Calculated properties

compound & space group & method & theoretical band gap [eV] \\
\hline
Y5CoAg4 & P4/mmm & r²SCAN & 0.0 \\
tetragonal TaNa3Se4 & I-42m & HSE & 3.1 \\